Crystal  Space group  System  Theory  Remark  Result  experimental value
Cu$_{2}$MnSiSe$_{4}$  I$\bar{4}$2m  -  PBEsol  doubtful  electron effective mass 1.63 m_e  -
Ag$_{5}$Si  Amm2  -  optB86b-vdW  doubtful: it includes the strain energy of another functional's geometry  formation energy 0.1 eV/atom  -
MoRuIrO$_{6}$  P$\bar{3}$m1  -  r²SCAN  -  density of states within about 0.4 eV of the Fermi level 0.262 states/eV per atom; spin polarisation near the Fermi level -6.60 %; largest spin moment on one atom 1.781 μB  -
MnMoP2  P63/mmc  -  AM05+SOC  -  density of states within about 0.2 eV of the Fermi level 0.577 states/eV per atom; largest spin moment on one atom 1.837 μB; largest orbital moment on one atom, in size 0.004 μB  -
D03 triiron aluminide  -  ε = -3.6% along [111], all other strain components zero  PBEsol  -  density of states within about 0.2 eV of the Fermi level 0.943 states/eV per atom; mean Fermi velocity 2.165 10⁵ m/s; spin polarisation near the Fermi level -17.10 %; largest spin moment on one atom 2.220 μB; magnetocrystalline anisotropy (positive for an easy axis) -0.029 meV/atom; magnetocrystalline anisotropy per volume (positive for an easy axis) -0.424 MJ/m³  unstrained Fe3Al (D03, Fm-3m): ordered moment = 1.46 μB (for Fe, 298 K, A site, neutron diffraction), magnetic anisotropy constant = -0.019 MJ/m³ (80 K, ordered)
Li$_{2}$In$_{2}$SiS$_{6}$  Cc  -  HSE06  -  bulk modulus 29 GPa  -
ordered Mg$_{0.6}$Cd$_{0.2}$Hg$_{0.2}$Se$_{0.2}$Te$_{0.8}$  Cm  -  PBEsol  -  formation energy -0.6 eV/atom  -
AgF3  C2/m  -  r²SCAN+D3(BJ)  -  volume 14 Å³/atom  -
CAl$_{4}$Br$_{6}$O  R3m  -  HSE06+D3(BJ)  -  calculated band gap 2.9 eV  -
PbO$_{2}$ (lead dioxide)  Pnma  biaxially strained by +0.75% in the (010) plane  AM05  doubtful: the average over energy may be far from the value at the Fermi level itself, and can even change the other way  density of states within about 0.4 eV of the Fermi level 0.565 states/eV per atom  -
Ga$_{5}$Al$_{2}$Sb$_{7}$  I$\bar{4}$m2  -2.4% [001] uniaxial strain  HSE06  -  calculated band gap 1.0 eV  -
YCu$_{2}$GeP  I4mm  -  PBEsol  -  volume 16 Å³/atom  -